According to r2SCAN + spin-orbit coupling, trigonal Cs₃Bi(PO₄)₂ in P3̄m1 has a valence-band spin splitting of 0.00 meV, a valence-band linear Rashba/Dresselhaus spin-splitting coefficient of 0.00 eV Å, a spin splitting of the conduction band of 0.00 meV and a conduction band spin splitting parameter αc of 0.00 eV Å.
According to r2SCAN meta-GGA, tetragonal ScMgCu₄Ga₂ in P4/mmm has a dNN(Cu–Ga) of 2.62 Å, a dNN(Mg–Cu) of 2.62 Å and a dNN(Sc–Cu) of 2.65 Å.